DFT results

monoclinic YLuSi₂O₇ (space group C2, monoclinic), on the lattice of YLuGe2O7 by mBJ -> CBM effective mass 2.30 m_e
monoclinic Cs₂Hg₂Se₃ (space group C2/m, monoclinic) by PET-OMAD-S (machine-learned potential) -> G_H 8.63 GPa, polycrystalline Young's modulus (Hill) 22.49 GPa, Poisson's ratio (Voigt–Reuss–Hill average) 0.303, polycrystalline longitudinal sound velocity 2.221 km s⁻¹, transverse elastic wave velocity in the polycrystal 1.180 km s⁻¹, Debye temperature derived from elastic moduli 120.5 K
rhombohedral Tl₆WO₁₂ (space group R3̄, rhombohedral), +2.25% shear strain between [11-20] and [0001] by HSE -> calculated direct band gap 1.374 eV, median of the energy distribution of optical transitions 5.788 eV
tetragonal LaIrPdSb₂ (space group P4/nmm, tetragonal) by SevenNet-0 (machine-learned potential) -> G_H 12.90 GPa, polycrystalline Young's modulus (Hill) 37.33 GPa, C11 137.6 GPa, C12 92.31 GPa, C13 112.1 GPa, C33 152.7 GPa
orthorhombic Ti₂AlSi₂ (space group Immm, orthorhombic) by GGA-PBEsol -> bulk modulus B 143 GPa
trigonal TlGeP (space group P3m1, trigonal) by GGA-PBEsol -> atomic volume 25.7 Å³/atom
trigonal InTe₂ (space group P3̄m1, trigonal) by PET-OMAD-S (machine-learned potential) (remark: doubtful: it includes the strain energy of another functional's geometry) -> energy difference ΔE with respect to the Cmcm phase 39.59 meV per atom
Pt7In3 (space group C2/m), at 5 GPa by r²SCAN -> calculated bandgap 0.00 eV
calcium ferrite-type CaAl₂O₄ (space group Pnma, orthorhombic), at 16 GPa by GLLB-SC -> calculated bandgap 8.61 eV
hexagonal YHCl₂ (space group P6₃/mmc, hexagonal), +1% uniaxial strain along [1-100], other dimensions held by rVV10 -> CBM effective mass 0.81 m_e
hexagonal Nb₂Mn₃Rh (space group P6₃/mmc, hexagonal) by r2SCAN-L (remark: doubtful: it includes the strain energy of another functional's geometry) -> ΔH_f -0.18 eV per atom
tetragonal Co₄Rh (space group I4/m, tetragonal), at 16 GPa by PET-OMat-S (machine-learned potential) -> atomic volume 10.4 Å³/atom
hexagonal PuIn₂ (space group P6/mmm, hexagonal) by GGA-PBEsol (remark: not the ground state) -> atomic volume 24.1 Å³/atom
triclinic ZnInGaSe₃Te (space group P1, triclinic), P1 order with 67% unlike pairs by PET-OMat-S (machine-learned potential) -> bulk modulus B 31 GPa
orthorhombic CaCuO₂ (space group Cmmm, orthorhombic), -1.5% biaxial strain in the (010) plane by r²SCAN -> a-axis lattice constant 5.311 Å, unit-cell parameter b 11.07 Å, cell length c 3.102 Å, density 4.940 g/cm³, average distance from each atom to its closest neighbor 2.048 Å, shortest O–neighbor distance in the first coordination shell 1.924 Å
rhombohedral W₂CoAl₃ (space group R3̄m, rhombohedral), -1.5% biaxial strain in the (0001) plane by GGA-PBEsol -> atomic volume 13.2 Å³/atom
BeHgGe2N4 (space group C222) by r²SCAN -> density 5.282 g/cm³, a-axis lattice constant 5.002 Å, unit-cell parameter b 10.50 Å, cell length c 4.919 Å
cubic Sr₂ZrTiO₆ (space group Fm3̄m, cubic) by HSE -> calculated bandgap 4.02 eV
monoclinic Ga₂Ti₂O₇ (space group C2/m, monoclinic) by GGA-PBEsol -> ΔH_f -2.49 eV per atom
tetragonal LaAs₂O₄I (space group P4/mmm, tetragonal) by GGA-PBEsol -> average DOS within approximately ±0.2 eV of the Fermi level 0.054 states/eV per atom
tetragonal PdIrSi₂ (space group P4mm, tetragonal) by r²SCAN -> atomic volume 14.0 Å³/atom
tetragonal Al₇PSb₆ (space group I4̄m2, tetragonal) by N12 -> atomic volume 27.2 Å³/atom
tetragonal AgAlSe₂ (silver aluminum diselenide) (space group P4̄m2, tetragonal) by HSE -> calculated bandgap 1.83 eV [experiment: AgAlSe2 (chalcopyrite, I-42d): band gap 2.55 eV]
Sr2Ca2AsBiO (space group I4mm), +3% biaxial strain in the (110) plane, other dimensions held by r²SCAN -> strong optical absorption onset E_onset at 10 μm⁻¹ 2.250 eV, R at 589 nm 30.16 %, refractive index n (λ = 589 nm) 3.405, refractive index n (λ = 193 nm) 1.235, optical constant k at λ = 193 nm 1.678